Simulation summary

Formula  Symmetry  Case  Theory  Theoretical energy band gap [eV]  expt.
ordered Ta₀.₇₅Nb₀.₂₅C  P4/mmm  (110)-oriented surface, 4.5 Å thick layer  GGA-PBE  0.00  -
ordered In₀.₅Ga₀.₅S  Pmn2₁  (100)-oriented surface, 3.8 Å thick layer  rev-vdW-DF2  1.19  -
BaSi2  -  (11-20) film, about 10 Å thick  rev-vdW-DF2  0.00  -
Mg5ZnS2Se3Te  Pm  -  LDA  1.27  -
ordered W₀.₅Mo₀.₅Te₂  Cm  -  PBE+D3(BJ)  0.69  -
Mo1 Ru1  P-6m2  (11-20)-oriented surface, 8.2 Å thick layer  GGA-PBE  0.00  bulk Mo0.5Ru0.5 (alloy): band gap 0 eV (a metal, no gap)
Sb1 Sc1 Se2 Te1  R3m  -  HSE  0.75  -
ordered Si₀.₅Ge₀.₅  I-4m2  (100)-oriented surface, 5.9 Å thick hydrogen-passivated film  GGA-PBEsol  1.32  Si0.5Ge0.5 (alloy, amorphous): optical gap 1.43 eV (film, hydrogenated a-Si,Ge:H, about 50 at.% Ge, magnetron sputtered, Tauc plot)